Simulation summary

formula, space group, system, theory, net spin on the atom (in its Voronoi cell) [electrons]
diamond cubic Si, Fd-3m, "Al on Si's site next to interstitial C, charge 0, spin 1/2, about C2v symmetry, nucleus: Si with 4 Si at 2.36 to 2.37 Å, 4.95 Å from the atom with the most spin, mean of 4 alike", DD-PBE0 on HSE06 geometries, 0.002
4H-silicon carbide, -, "fluorine–vacancy complex (F_{C}–V_{Si}), 4H polytype, charge 0, spin 1/2, on the hexagonal site of C and the quasi-cubic site of Si, about C1 symmetry, nucleus: C with 4 Si at 1.87 to 1.90 Å, 2.93 Å from the atom with the most spin", r2SCAN on HSE06 geometries, 0.029